[r2SCAN+rVV10] benzene adsorbed on amorphous Si3N4 with 4.3 NH2 and 4.3 NH per nm², non-dissociative adsorption, θ = 0.86 nm⁻² (remark: not checked against measurements; one small patch, and a learned potential made the glass; the surface is metastable, as it has a lower form): adsorption energy, negative when adsorption is favourable = -0.53 eV